Computed values

cadmium(II) telluride [P6$_{4}$22] / HSE06@PBE (remark: doubtful: the step to a band edge, which was taken from another method's bands, may not hold here) / calculated E$_{g}$: 0.83 eV; vs experiment: CdTe (phase not stated): band gap 1.44 eV (298 K, one of two phases listed, phase not identified)
WMo$_{2}$S$_{6}$ [Cm] / PBE+D3(BJ) / calculated E$_{g}$: 0.82 eV
Zr$_{4}$WC$_{5}$ [R$\bar{3}$m] / LAK / calculated E$_{g}$: 0.00 eV
TiMnGa$_{2}$ [Cmmm], +0.75% equibiaxial strain in (001) / GGA-PBEsol / calculated E$_{g}$: 0.00 eV
LuAgPF [R3m] / HSE06@PBE / calculated E$_{g}$: 1.18 eV
SrAl$_{2}$ZrO$_{6}$ [Imm2], at 3 GPa / PBE0@PBE / calculated E$_{g}$: 6.19 eV
h-BN [P63/mmc], +1.5% biaxial strain in the (0001) plane / GW (G0W0 from PBE) / calculated E$_{g}$: 4.93 eV; vs experiment: unstrained BN (hexagonal, P63/mmc): band gap 6.4 eV (approximate)
Ruddlesden-Popper Sr$_{2}$MnO$_{4}$, +2.25% [100]/[001] shear strain / LDA (remark: doubtful) / calculated E$_{g}$: 0.52 eV
Ni$_{2}$OSe [R$\bar{3}$m] / r²SCAN / calculated E$_{g}$: 0.00 eV
GaFeO3 [R32] / optB88-vdW (remark: not the ground state; doubtful: the gap is so narrow that the bands may be crossed or inverted) / calculated E$_{g}$: 0.02 eV; vs experiment: GaFeO3 (Pna21): band gap 2.7 eV (approximate value, photocatalyst powder)
K$_{2}$MgSiO$_{4}$ [F$\bar{4}$3m] / GGA-PBE / calculated E$_{g}$: 2.82 eV
Pb3Ga5 [C222], on the lattice of Pb3Sn5 / GGA-PBEsol / calculated E$_{g}$: 0.00 eV
HfTi$_{3}$O$_{8}$ [Cm], +3.6% equibiaxial strain in (001) / GGA-PBE / calculated E$_{g}$: 1.98 eV
Co$_{2}$PtPd$_{2}$Si$_{5}$ [P4mm] / TPSS / calculated E$_{g}$: 0.00 eV
K2SiO3 [C2/c], on the lattice of K2CO3 / HSEsol / calculated E$_{g}$: 4.34 eV
GeSnSeTe [P$\bar{6}$m2] / HSEsol / calculated E$_{g}$: 0.71 eV
HfNb$_{2}$N$_{3}$ [P4/mmm], at 4.5 GPa / GGA-PBEsol / calculated E$_{g}$: 0.00 eV
ScLuAl$_{2}$O$_{6}$ [I$\bar{4}$2m] / LDA / calculated E$_{g}$: 3.00 eV
CaFe$_{2}$P$_{2}$ [I4/mmm] / PW91 / calculated E$_{g}$: 0.00 eV
TaWB4 [P-6m2], on the lattice of ZrWB4 / r²SCAN / calculated E$_{g}$: 0.00 eV
Sn4GeSi3 [Pm] / PBE+SOC / calculated E$_{g}$: 0.00 eV
sulvanite-type copper niobium sulfide / PBE0 / calculated E$_{g}$: 3.42 eV
SnGeSiO6 [P2] / HSE06@PBE / calculated E$_{g}$: 4.81 eV
HfZr$_{2}$Ti$_{3}$N$_{6}$ [P3m1], +1% equibiaxial strain in (11$\bar{2}$0) / MS2 / calculated E$_{g}$: 0.00 eV
Sc$_{2}$GaAlO$_{6}$ [Cm], [010] axis strained uniaxially by -3% / HSE (remark: doubtful: the k-points may have missed a band edge, or a crossing of bands) / calculated E$_{g}$: 4.64 eV
Ag3CuBr4 [R-3m], on the lattice of Ag3CuCl4 / PBE+D3(BJ) / calculated E$_{g}$: 0.27 eV
ScGe$_{2}$SbSe$_{5}$ [P3m1] / GLLB-SC / calculated E$_{g}$: 0.99 eV
Cs$_{2}$Sr$_{8}$Si$_{3}$S$_{5}$ [Fmm2] / TPSS / calculated E$_{g}$: 0.00 eV
InScO3 [R32] / LDA / calculated E$_{g}$: 2.86 eV
CdHgAsBr [R3m], [0001] axis strained uniaxially by -2.4% / HSEsol / calculated E$_{g}$: 0.00 eV
SnBi$_{2}$Se$_{4}$ [Cccm] / LDA / calculated E$_{g}$: 0.00 eV
Hf2SrBaO6 [P4/mmm], (001) biaxial strain, ε∥ = +3%, ε⊥ = 0 / LDA / calculated E$_{g}$: 3.31 eV